First-principles data

| Compound | Symmetry | Case | Theory | Result |
|---|---|---|---|---|
| MnAuGa | P6_3/mmc | - | r2SCAN | density of states N(E) averaged over approximately EF ± 0.2 eV 0.367 states/eV per atom; near-EF spin polarization -28.38 %; highest spin magnetic moment among all atomic sites 4.270 μB |
| Ta2MoN3 | R32 | - | rev-vdW-DF2 | density of states N(E) averaged over approximately EF ± 0.2 eV 0.394 states/eV per atom |
| Ti2CO | R3m | - | WC | density of states N(E) averaged over approximately EF ± 0.2 eV 0.213 states/eV per atom; avg. Fermi velocity vF 2.795 10⁵ m/s |
| Ag2Zn | I4/mmm | -1.2% biaxial strain parallel to (100) | r2SCAN | density of states N(E) averaged over approximately EF ± 0.2 eV 0.269 states/eV per atom; avg. Fermi velocity vF 11.95 10⁵ m/s; direction-averaged in-plane stress σip (positive for tension) -0.984 GPa |